Calculated properties

Calculations on Ti2PtZn2 in I4/mmm, #139 with r2SCAN meta-GGA yield a smallest zinc–zinc separation d_min of 2.65 Å and a d_NN(Ti–Pt) of 2.77 Å.